We ran HSE06 on r²SCAN geometries on a Ga atom (bonded to 5 O at 1.87 to 2.03 Å) in a-In–Ga–Zn–O with cation ratio In:Ga:Zn = 1:2:1 (undefected host, quenched structure no. 1) (remark: such values missed their lab check; a learned potential made the glass) and found that its quadrupole coupling C_Q of ⁷¹Ga is 9.0 MHz.

We ran DFT (r2SCAN) on a Ga atom (bonded to 4 O at 1.83 to 1.99 Å) in a-In–Ga–Zn–O with cation ratio In:Ga:Zn = 1:3:6 (undefected host, quenched structure no. 3) (remark: such values missed their lab check; a learned potential made the glass) and found that its quadrupole coupling C_Q of ⁷¹Ga is 24.1 MHz and its field-gradient asymmetry η is 0.51.

When a Ga atom (bonded to 4 O; to 5 O without the defect; 3.67 Å from the defect) at an O vacancy (charge 0; the missing O was bonded to 1 In, 1 Ga and 1 Zn; nearest metals Zn at 1.5 Å, Ga at 1.6 Å, In at 2.5 Å, Ga at 3.1 Å and Ga at 3.1 Å) in a-In–Ga–Zn–O with cation ratio In:Ga:Zn = 1:3:2 is calculated with LAK on r²SCAN geometries (remark: such values missed their lab check; a learned potential made the glass), the quadrupole coupling C_Q of ⁷¹Ga is -26.2 MHz.

We ran r²SCAN with semicore states on a Ga atom (bonded to 4 O at 1.81 to 1.95 Å) (the lower in coupling of 2 such) in amorphous InGaZnO4 of low density (4.75 g/cm³) (defect-free, quenched sample 4) (remark: such values missed their lab check; a learned potential made the glass) and found that its quadrupole coupling C_Q of ⁷¹Ga is 24.1 MHz.

We ran DFT (r2SCAN) on a Ga atom (with a share of the trapped electrons; neighbours O at 1.82, 1.94 and 2.02 Å; nearest metal Zn at 2.34 Å; 2.41 Å from the defect) at interstitial H (charge -1; as a hydroxyl; nearest metals Ga at 2.4 Å, In at 2.7 Å, In at 2.7 Å, In at 2.8 Å and In at 2.8 Å) in a-In–Ga–Zn–O with cation ratio In:Ga:Zn = 2:1:1 (remark: such values missed their lab check; a learned potential made the glass; metals trap two of the electrons, and in HSE06 such forms are almost never as stable as charge +1) and found that its quadrupole coupling C_Q of ⁷¹Ga is -34.7 MHz and its field-gradient asymmetry η is 0.46.

We ran HSE06 on r²SCAN geometries on a Ga atom (neighbours O at 1.81, 1.86 and 1.88 Å; H at 1.60 Å; nearest metal Zn at 3.06 Å; 1.6 Å from the defect) at an O vacancy holding one H (charge +1; as H on metal; the missing O was bonded to 2 In, 1 Ga and 1 Zn; nearest metals Ga at 1.8 Å, In at 2.1 Å, Zn at 2.5 Å, In at 2.5 Å and In at 3.6 Å) in a-In–Ga–Zn–O with cation ratio In:Ga:Zn = 2:3:1 (remark: such values missed their lab check; a learned potential made the glass) and found that its quadrupole coupling C_Q of ⁷¹Ga is -14.5 MHz and its field-gradient asymmetry η is 0.88.

When a Ga atom (bonded to 4 O; 3.08 Å from the defect) at interstitial H (charge +1; as a hydroxyl; nearest metals In at 2.6 Å, In at 2.7 Å, Ga at 2.9 Å, In at 3.0 Å and Ga at 3.1 Å) in a-In–Ga–Zn–O with cation ratio In:Ga:Zn = 3:1:2 is calculated with LAK on r²SCAN geometries (remark: such values missed their lab check; a learned potential made the glass), the quadrupole coupling C_Q of ⁷¹Ga is -19.8 MHz.

We ran LAK on r²SCAN geometries on a Ga atom (bonded to 4 O; 3.69 Å from the defect) at interstitial H (charge -1; as a hydroxyl; nearest metals Ga at 2.4 Å, Ga at 2.5 Å, In at 2.7 Å, Ga at 2.8 Å and In at 3.0 Å) in indium gallium oxide (amorphous, 3 In per 1 Ga) (remark: such values missed their lab check; a learned potential made the glass; it may ionize in a larger cell; metals trap two of the electrons, and in HSE06 such forms are almost never as stable as charge +1; includes a lasting rearrangement of the glass; the sign means little, as η is near 1) and found that its quadrupole coupling C_Q of ⁷¹Ga is -18.8 MHz.

We ran DFT (r2SCAN) on a Ga atom (bonded to 5 O; to 4 O without the defect; 3.36 Å from the defect) at an O vacancy (charge +2; the missing O was bonded to 3 Ga; nearest metals Ga at 2.0 Å, Ga at 2.1 Å, Ga at 2.7 Å, Ga at 3.0 Å and Ga at 3.0 Å) in Ga2O3 in the amorphous state (remark: such values missed their lab check; a learned potential made the glass) and found that its quadrupole coupling C_Q of ⁷¹Ga is 9.5 MHz and its field-gradient asymmetry η is 0.68.

When a Ga atom (bonded to 5 O; 3.39 Å from the defect) at interstitial H (charge -1; as a hydroxyl; nearest metals In at 2.6 Å, In at 2.8 Å, Ga at 2.9 Å, Ga at 3.0 Å and Ga at 3.4 Å) in amorphous In-Ga oxide (In:Ga = 1:2) is calculated with DFT (r2SCAN) (remark: such values missed their lab check; a learned potential made the glass; metals trap two of the electrons, and in HSE06 such forms are almost never as stable as charge +1; the sign means little, as η is near 1), the quadrupole coupling C_Q of ⁷¹Ga is 13.1 MHz and the field-gradient asymmetry η is 0.94.

When a Ga atom (bonded to 4 O; 3.20 Å from the defect) at interstitial H (charge -1; as H on metal; nearest metals Zn at 1.7 Å, Zn at 1.7 Å, Ga at 2.5 Å, Zn at 3.0 Å and Ga at 3.2 Å) in a-In–Ga–Zn–O with cation ratio In:Ga:Zn = 1:1:2 is calculated with DFT (r2SCAN) (remark: such values missed their lab check; a learned potential made the glass; usually not the lowest form at this charge), the quadrupole coupling C_Q of ⁷¹Ga is -11.8 MHz and the field-gradient asymmetry η is 0.55.

We ran LAK on r²SCAN geometries on a Ga atom (bonded to 4 O; to 5 O without the defect; 2.19 Å from the defect) at an O vacancy holding two H (charge +2; as one H on metal and a hydroxyl; the missing O was bonded to 2 In and 2 Ga; nearest metals Ga at 1.8 Å, Ga at 2.2 Å, In at 2.4 Å, In at 2.5 Å and Zn at 3.5 Å) in a-In–Ga–Zn–O with cation ratio In:Ga:Zn = 4:2:3 (remark: such values missed their lab check; a learned potential made the glass) and found that its quadrupole coupling C_Q of ⁷¹Ga is 25.7 MHz.

We ran HSE06 on r²SCAN geometries on a Ga atom (bonded to 4 O; 2.98 Å from the defect) at interstitial H (charge -1; as a hydroxyl; nearest metals Zn at 2.3 Å, Zn at 2.6 Å, Zn at 2.6 Å, In at 2.7 Å and Ga at 3.0 Å) in amorphous In-Ga-Zn oxide (In:Ga:Zn = 5:1:3) (remark: such values missed their lab check; a learned potential made the glass; it may ionize in a larger cell; metals trap two of the electrons, and in HSE06 such forms are almost never as stable as charge +1) and found that its quadrupole coupling C_Q of ⁷¹Ga is -21.3 MHz.

When a Ga atom (bonded to 5 O; 3.25 Å from the defect) at an O vacancy holding two H (charge +2; as one H on metal and a hydroxyl; the missing O was bonded to 2 In, 1 Ga and 1 Zn; nearest metals Ga at 1.9 Å, Zn at 2.4 Å, In at 2.7 Å, In at 3.0 Å and In at 3.7 Å) in amorphous In-Ga-Zn oxide (In:Ga:Zn = 3:2:1) is calculated with DFT (r2SCAN) (remark: such values missed their lab check; a learned potential made the glass), the quadrupole coupling C_Q of ⁷¹Ga is 4.3 MHz and the field-gradient asymmetry η is 0.73.

We ran r²SCAN with semicore states on a Ga atom (bonded to 4 O at 1.81 to 1.92 Å) in amorphous Ga-Zn oxide (Ga:Zn = 5:1) (defect-free, quenched sample 2) (remark: such values missed their lab check; a learned potential made the glass; the sign means little, as η is near 1) and found that its quadrupole coupling C_Q of ⁷¹Ga is 15.6 MHz.

When a Ga atom (bonded to 5 O at 1.88 to 2.22 Å) in indium gallium oxide (amorphous, 2 In per 1 Ga) (undefected host, quenched structure no. 1) is calculated with HSE06 on r²SCAN geometries (remark: such values missed their lab check; a learned potential made the glass), the quadrupole coupling C_Q of ⁷¹Ga is -23.3 MHz.